First-principles data

| Compound | Space group | Case | Theory | Remark | Result |
|---|---|---|---|---|---|
| RuRh5Al6 | Immm | (001) surface, 6.3 Å film | DFT (PBEsol) | doubtful | electronic DOS in a window of about ±0.2 eV centered on the Fermi energy 0.451 states/eV per atom |
| Ca2RhN2 | I4/mmm | (001) surface, 12.2 Å film | HSEsol | - | electronic DOS in a window of about ±0.2 eV centered on the Fermi energy 0.528 states/eV per atom |
| Nb10Ge7 (10-10) | P-31m | film thickness 13.4 Å | DFT (PBEsol) | - | electronic DOS in a window of about ±0.2 eV centered on the Fermi energy 0.698 states/eV per atom |
| Ni3Au2CuSn6 (10-10) | P-3m1 | film thickness 10.6 Å | HSE06 hybrid DFT | - | electronic DOS in a window of about ±0.2 eV centered on the Fermi energy 0.408 states/eV per atom |
| Y2C | - | (001) film, about 8 Å thick, with Sc for the outermost Y | MS0 | - | electronic DOS in a window of about ±0.2 eV centered on the Fermi energy 0.559 states/eV per atom |
| Co2PtNi2Al5 (110) | P4/mmm | film thickness 4.0 Å | vdW-DF2 | - | electronic DOS in a window of about ±0.2 eV centered on the Fermi energy 0.825 states/eV per atom |
| YPdAs2 (101) | P4/nmm | film thickness 11.1 Å | r²SCAN+D3(BJ) | - | electronic DOS in a window of about ±0.2 eV centered on the Fermi energy 0.532 states/eV per atom |
| TiVAl2 | I4/mmm | - | DFT-LDA | - | electronic DOS in a window of about ±0.2 eV centered on the Fermi energy 0.732 states/eV per atom; average v_F 3.259 10⁵ m/s |
| TaNb5W2 | I4/mmm | (100) surface, 9.1 Å film | DFT (PBEsol) | - | electronic DOS in a window of about ±0.2 eV centered on the Fermi energy 1.009 states/eV per atom |
| TaV4Mo5 | P4/mmm | - | HSE06 hybrid DFT | - | electronic DOS in a window of about ±0.2 eV centered on the Fermi energy 0.633 states/eV per atom |
| TiAu2 | I4/mmm | - | r²SCAN+D3(BJ)-ATM | - | electronic DOS in a window of about ±0.2 eV centered on the Fermi energy 0.449 states/eV per atom; average v_F 3.352 10⁵ m/s; spin polarization ratio near the Fermi energy 44.38 %; largest single-site spin moment (m_max) 0.477 μB |
| Cr2PdTe6 | P-31m | free-standing 2D crystal, 2-layer | MS-B86bl | - | electronic DOS in a window of about ±0.2 eV centered on the Fermi energy 0.354 states/eV per atom; spin polarization ratio near the Fermi energy 14.09 %; largest single-site spin moment (m_max) 2.986 μB |
| Nb2W3Mo4 (11-20) | P-3m1 | film thickness 8.9 Å | HSE06 hybrid DFT | - | electronic DOS in a window of about ±0.2 eV centered on the Fermi energy 0.526 states/eV per atom |
| VMo2 (110) | Cmcm | film thickness 12.0 Å | r²SCAN+SOC | - | electronic DOS in a window of about ±0.2 eV centered on the Fermi energy 0.818 states/eV per atom |
| O3-LiMoO2 | - | - | r2SCAN meta-GGA | - | electronic DOS in a window of about ±0.2 eV centered on the Fermi energy 0.237 states/eV per atom; average v_F 6.726 10⁵ m/s |
| CuBi | Pmma | free-standing 2D crystal, 2-layer | DFT-LDA | doubtful | electronic DOS in a window of about ±0.2 eV centered on the Fermi energy 0.270 states/eV per atom |